DFT results

DFT (r2SCAN) predicts that NiGaS2 (I212121) has a one-dimensional rms displacement of Ni atoms at 298 K of 0.106 Å, a one-dimensional rms displacement of Ga atoms at 298 K of 0.094 Å and a one-dimensional rms displacement of S atoms at 298 K of 0.090 Å.
DFT (r2SCAN) predicts that NaGeTaO5 (C2/c, No. 15) has a one-dimensional rms displacement of Na atoms at 298 K of 0.158 Å, a one-dimensional rms displacement of Ge atoms at 298 K of 0.068 Å, a one-dimensional rms displacement of Ta atoms at 298 K of 0.069 Å and a one-dimensional rms displacement of O atoms at 298 K of 0.094 Å.